Calculated properties

| formula | system | theory | remark | result |
|---|---|---|---|---|
| clean Ru(0001) vs. amorphous HfO₂ with 6.7 OH/nm² | initial uptake of tricarbonyl(trimethylenemethane)ruthenium after the inhibitor 3-hexyne (100 Pa; a full layer wherever it stays), P_prec = 10 Pa | transition-state theory on rev-vdW-DF2//r²SCAN+rVV10 (no better than guessing on published processes) | this method missed its lab check on sticking probabilities; first steps on ideal surfaces, not a film's selectivity; one patch of a glass that a learned potential made; the limits are for a further step that takes 1 s or no time; this approach missed its lab check on selectivity; uptake on Ru(0001) is rough | lower bound on log10 of the ratio of uptake rates, Ru(0001) to HfO₂, at 150 °C -12.3; lower bound on log10 of the ratio of uptake rates, Ru(0001) to HfO₂, at 250 °C -9.9; lower bound on log10 of the ratio of uptake rates, Ru(0001) to HfO₂, at 350 °C -8.2; upper limit of the log10 uptake-rate ratio Ru(0001)/HfO₂ at 150 °C -9.9; upper limit of the log10 uptake-rate ratio Ru(0001)/HfO₂ at 250 °C -7.5; upper limit of the log10 uptake-rate ratio Ru(0001)/HfO₂ at 350 °C -6.4 |
| gas-phase dissociation SiMe2(NH2) → SiMe2 + NH2 | - | r²SCAN-D4//ωB97X-D3(BJ) | not checked against measurements | BDE(0 K) 3.59 eV |
| lone aluminum adatom on suspended monolayer 1H-WSe₂ with a tungsten monovacancy | relaxed adsorption geometry, approach from above, periodic sheet of 80 atoms | HSE06+rVV10 on r²SCAN+rVV10 geometries | - | energy of the highest occupied state referenced to the atom-side vacuum level -5.44 eV; bottom empty electronic level, measured from the vacuum level on the side where the atom sits -4.51 eV |
| the gas-phase dissociative ionization e⁻ + ZrCpCl → ZrCl + Cp⁺ + 2 e⁻ | - | r²SCAN-D4//ωB97X-D3(BJ) | not checked against measurements; a ground state's spin is unsure | thermochemical reaction threshold ΔE(0 K) 12.95 eV |
| product complex of the gas-phase protolysis CoCp2 + HCOOH → Co(HCOO)Cp + CpH | spin doublet | PW6B95-D3(BJ)//ωB97X-D3(BJ) | not checked against measurements | enthalpy at 298 K with respect to the infinitely separated reactants 19.3 kJ/mol |
| gaseous Ta(OEt)2 | name: diethoxotantalum | ωB97X-D3(BJ) | a ground state's spin is unsure | Ta partial atomic charge (Hirshfeld) 0.28 e; Hirshfeld charge on each ethoxo ligand -0.14 e; net Hirshfeld spin population at the Ta site 1.00; Hirshfeld spin population on each ethoxo ligand 0 |
| gaseous RhCl(PF3)⁺ | doublet, cation of: chloro(trifluorophosphine)rhodium | ωB97X-D3(BJ) | - | d(Rh–Cl) 2.194 Å; d(Rh–P) 2.160 Å; angle between the Rh–Cl and Rh–P bonds 82 ° |
| elementary step IrF₆* → IrF₅* + F* on the Si-terminated (011) surface of IrSi (axes b < a < c) | - | harmonic transition-state theory on r²SCAN+rVV10//rev-vdW-DF2 | the same calculation in rev-vdW-DF2 missed its lab check on barriers; it probably has a faster way to split; the saddle is mainly another motion than the bond's breaking | log10 kf(200 °C) in s⁻¹ 10.3; log10 kf(300 °C) in s⁻¹ 10.7; log10 kf(400 °C) in s⁻¹ 10.9; log10 of the reverse rate coefficient in s⁻¹ per surface site at 300 °C, for unit coverages of the reacting species -14.6; log10 γ at 300 °C, γ = reaction probability per gas-surface collision 0.0 |